low-density amorphous structure of InGaZnO4 at 4.75 grams per cubic centimetre, O vacancy holding one H (charge 0; as H on metal; the missing O was bonded to 2 In and 1 Ga; nearest metals Ga at 1.8 Å, In at 2.2 Å, In at 2.4 Å, Ga at 3.3 Å and Zn at 3.3 Å) by r2SCAN (remark: not checked against measurements; a learned potential made the glass; it may ionize in a larger cell; this form is never the stable one in HSE06) → standard deviation of the whole ESR pattern from In, Ga and H hyperfine splittings 127.7 mT, standard deviation of the whole ESR pattern from In, Ga and H hyperfine splittings (without the nucleus that adds most) 92.6 mT, participation ratio of the spin (as a share of a cell of about 170 atoms) 0.045